With optB88-vdW//rev-vdW-DF2, we obtain for the step in which adsorbed Ru(C2H5) and adsorbed O react to give adsorbed Ru(C2H4) and adsorbed OH on Ru(10-15) (remark: this method puts whole depositions too far uphill) a reaction energy (each species adsorbed separately) of -0.01 eV.